First-principles data

compound  case  method  remark  result
hydroxylated w-ZnO(0001) with a bridging OH coverage of 5.6 nm⁻²  Cl atom (bonded to Hf) of intact adsorbed HfCl4, θ = 0.92 nm⁻²  PBEsol ΔSCF on r2SCAN+rVV10 geometries  its lab check passed, but had no case like this; the slab has an unscreened polarization field; the slab's own field lowers the top's lines by roughly 0.2 eV against the substrate's; a bond of the surface opens  E<sub>B</sub>(Cl 2p3/2) (adsorbate-free surface E<sub>vac</sub> = 0, calibrated to one experimental line) 202.56 eV
Al<sub>2</sub>SiO<sub>5</sub>/GaN(0001) interface  added Cl atom (bonded to 1 O at 1.62 Å and 1 Ga at 2.40 Å with an angle of 94°; 1.2 Å into the amorphous Al2SiO5 from the interface at the Ga face (0001) of GaN) at a Ga dangling bond (backed by three N) with added Cl (charge +2; at the interface at the Ga face (0001) of GaN) in a stack  HSE06 ΔSCF  atoms' shifts narrowly missed their lab check; one small model of the interface; includes a wider rearrangement of the stack; atoms move off their sites  Cl 2p3/2 line position on the binding-energy scale (GaN VBM at zero, calibrated to one measured line) 200.17 eV
bare alpha-Al<sub>2</sub>O<sub>3</sub> (0001)  Cl atom (bonded to P; one of 3 alike) of intact adsorbed PCl3, θ = 0.73 nm⁻²  r2SCAN ΔSCF on r2SCAN+rVV10 geometries  its lab check passed, but had no case like this; at best metastable, as a reacted form is lower; less sure, as electrons probably drifted into a level that the hole pulls down  E<sub>B</sub>(Cl 2p3/2) (adsorbate-free surface E<sub>vac</sub> = 0, calibrated to one experimental line) 206.29 eV
pristine tantalum (110) substrate  Cl atom (in ClSi; bonded to Si) of reacted SiHCl3 (split into ClSi (on Ta), H (on Ta) and 2 × Cl (on Ta)), θ = 0.81 nm⁻²  RPBE ΔSCF on r2SCAN+rVV10 geometries  its lab check passed, but had no case like this; other products may be lower  Cl 2p3/2 core-level binding energy (CLBE, Fermi-level reference, aligned to one measured peak) 198.82 eV
pristine (-111) facet of m-HfO<sub>2</sub>  Cl atom (bonded to Cl, and to Hf of the surface) of intact adsorbed Cl2, θ = 0.76 nm⁻²  PBEsol ΔSCF on r2SCAN+rVV10 geometries  its lab check passed, but had no case like this; at best metastable, as a reacted form is lower; less sure, as electrons probably drifted into a level that the hole pulls down  E<sub>B</sub>(Cl 2p3/2) (adsorbate-free surface E<sub>vac</sub> = 0, calibrated to one experimental line) 206.29 eV
bare GaAs(110)  Cl atom (bonded to Ga of the surface) of reacted Cl2 (split into Cl (on As) and Cl (on Ga)), coverage 0.74 per nm²  r2SCAN ΔSCF on r2SCAN+rVV10 geometries  its lab check passed, but had no case like this; other products may be lower  E<sub>B</sub>(Cl 2p3/2) (adsorbate-free surface E<sub>vac</sub> = 0, calibrated to one experimental line) 202.88 eV
orthorhombic Hf<sub>0.5</sub>Zr<sub>0.5</sub>O<sub>2</sub> capacitor with TiN(111) electrodes  added Cl atom (bonded to 3 Ti at 2.46 to 2.60 Å and 2 Zr at 2.49 to 2.53 Å; 1.6 Å into the orthorhombic Hf0.5Zr0.5O2 from the electrode's outer plane that the polarization points towards) at Cl on O's site (1.6 Å into the orthorhombic Hf0.5Zr0.5O2 from the electrode's outer plane that the polarization points towards) in a stack  r2SCAN ΔSCF  atoms' shifts narrowly missed their lab check; one small model of the interface; includes a wider rearrangement of the stack; atoms move off their sites; the stack's own moments are left out; the oxide's binding energies are probably too high  Cl 2p3/2 XPS peak position in binding energy (E<sub>F</sub> = 0, calibrated to one measured peak) 201.17 eV
pristine cobalt (0001) substrate  Cl atom (in Cl4W; bonded to W) of the adsorbed product of the step WCl5 → WCl4* + Cl*, θ = 1.19 nm⁻²  r2SCAN ΔSCF on r2SCAN+rVV10 geometries  its lab check passed, but had no case like this; the program warned about the relaxation's electronic state; the product may have lower forms  Cl 2p3/2 core-level binding energy (CLBE, Fermi-level reference, aligned to one measured peak) 198.13 eV
bare TiN(100)  Cl atom (bonded to Ti of the surface) of the adsorbed product of the step BCl3 → BCl2* + Cl*, coverage 0.86 per nm²  RPBE ΔSCF on r2SCAN+rVV10 geometries  its lab check passed, but had no case like this; the product may have lower forms  Cl 2p3/2 core-level binding energy (CLBE, Fermi-level reference, aligned to one measured peak) 198.02 eV
amorphous Ta<sub>2</sub>O<sub>5</sub> with 4.7 OH groups/nm²  Cl atom (bonded to Ta of the surface; accepting an H bond from O) of reacted HCl (split into Cl (on Ta) and H (on O)), θ = 0.79 nm⁻²  HSE06 ΔSCF on r2SCAN+rVV10 geometries  its lab check passed, but had no case like this; one small patch, and a learned potential made the glass; the surface is metastable, as it has a lower form; other products may be lower  E<sub>B</sub>(Cl 2p3/2) (adsorbate-free surface E<sub>vac</sub> = 0, calibrated to one experimental line) 202.91 eV
beta-Ga<sub>2</sub>O<sub>3</sub> (010) (clean surface)  Cl atom (in Cl3Ti; bonded to Ti, and to Ga of the surface; one of 2 alike) of the adsorbed product of the step TiCl4 → TiCl3* + Cl*, θ = 0.73 nm⁻²  HSE06 ΔSCF on r2SCAN+rVV10 geometries  its lab check passed, but had no case like this; the surface is metastable, as it has a lower form; the product may have lower forms  E<sub>B</sub>(Cl 2p3/2) (adsorbate-free surface E<sub>vac</sub> = 0, calibrated to one experimental line) 205.23 eV
bare anatase TiO2(101)  Cl atom (bonded to Hf, and to Ti of the surface; one of 3 alike) of intact adsorbed HfCl4, coverage 0.86 per nm²  HSE06 ΔSCF on r2SCAN+rVV10 geometries  its lab check passed, but had no case like this  E<sub>B</sub>(Cl 2p3/2) (adsorbate-free surface E<sub>vac</sub> = 0, calibrated to one experimental line) 203.91 eV
AlN(0001) surface with 3/4 of the topmost Al atoms terminated by OH and the remaining 1/4 by H<sub>2</sub>O  Cl atom (no bond to the surface; accepting 3 H bonds from O) of reacted HCl (split into Cl (with no bond to the surface) and H (on O)), θ = 1.00 nm⁻²  PBEsol ΔSCF on r2SCAN+rVV10 geometries  its lab check passed, but had no case like this; the slab has an unscreened polarization field; the surface is metastable, as it has a lower form; the slab's own field lowers the top's lines by roughly 0.55 eV against the substrate's; other products may be lower  E<sub>B</sub>(Cl 2p3/2) (adsorbate-free surface E<sub>vac</sub> = 0, calibrated to one experimental line) 202.71 eV
pristine platinum (111) substrate  Cl atom (bonded to 3 Pt of the surface) of the adsorbed product of the step WCl5 → WCl4* + Cl*, θ = 0.94 nm⁻²  r2SCAN ΔSCF on r2SCAN+rVV10 geometries  its lab check passed, but had no case like this; the program warned about the relaxation's electronic state; the product may have lower forms  Cl 2p3/2 core-level binding energy (CLBE, Fermi-level reference, aligned to one measured peak) 198.40 eV
pristine iridium (111) substrate  Cl atom (bonded to W, and to Ir of the surface; Cl-W 2.55 Å, Cl-surface Ir 2.40 Å; one of 2 alike) of intact adsorbed WOCl4, θ = 0.98 nm⁻²  PBEsol ΔSCF on r2SCAN+rVV10 geometries  its lab check passed, but had no case like this; partly dissociated, with a bond stretched by over 18%; at best metastable, as a reacted form is lower  Cl 2p3/2 core-level binding energy (CLBE, Fermi-level reference, aligned to one measured peak) 198.32 eV